[vdW-DF] TiSnS4 (space group P2/m, no. 10), same cell size and shape as HfSnS4: density of states within about 0.2 eV of the Fermi level = 0.210 states/eV per atom
[DFT (PBE)] CuNi3In2 (space group P-6m2, no. 187), -1% equibiaxial strain in (0001): density of states within about 0.2 eV of the Fermi level = 0.517 states/eV per atom
[DFT-LDA] BaSrIrO4 (space group I4mm, no. 107), +2.4% (001) biaxial strain, out-of-plane dimension fixed: density of states within about 0.2 eV of the Fermi level = 0.582 states/eV per atom
[r2SCAN meta-GGA] D023 ZrAl3 (space group I4/mmm, no. 139), +2% equibiaxial strain in (001): density of states within about 0.2 eV of the Fermi level = 0.270 states/eV per atom, energy relative to the unstrained cell = 11.20 meV/atom, mean in-plane stress, positive in tension = 4.910 GPa
[r2SCAN+D3(BJ)] CdSiN2 (space group P-6m2): density of states within about 0.2 eV of the Fermi level = 0.463 states/eV per atom, mean Fermi velocity = 3.952 10⁵ m/s
[r2SCAN+rVV10] TiN, +1.5% equibiaxial strain in (001): density of states within about 0.2 eV of the Fermi level = 0.419 states/eV per atom, mean Fermi velocity = 7.126 10⁵ m/s, energy relative to the unstrained cell = 8.682 meV/atom, mean in-plane stress, positive in tension = 9.656 GPa
[DFT (PBEsol)] ScTaB4 (space group Pmmm), -1% biaxial strain in the (001) plane: density of states within about 0.2 eV of the Fermi level = 0.114 states/eV per atom
[DFT (PBEsol)] Fe2CoNi (space group P4/mmm), +1% biaxial strain in the (001) plane: density of states within about 0.2 eV of the Fermi level = 1.145 states/eV per atom, mean Fermi velocity = 2.840 10⁵ m/s, spin polarisation near the Fermi level = 1.54 %, largest spin moment on one atom = 2.309 μB